Calculated properties

HSEsol predicts that a two-dimensional structure of MoS₂ has an electron affinity of 4.27 eV. vdW-DF-C09 predicts that the (112̄0) surface plane of MgCdZnO₃ in P3m1 (film thickness 10.1 Å) has an electron affinity of 4.30 eV. SCAN gives an Al dopant on an As site (next to 3 Nb and 2 Ta) in TaNb₂MoAs₈ in Cm (doped with 6.25% aluminum) a density of states within about 0.4 eV of the Fermi energy of 0.275 states/eV per atom. GGA-PBEsol gives the (110) surface plane of CoPt₂Ni in Pmmm (film thickness 4.3 Å) an average nearest-neighbor distance ⟨d_NN⟩ of 2.531 Å, a geometric slab thickness excluding atomic radii of 2.163 Å and a shortest nearest-neighbor distance of 2.486 Å.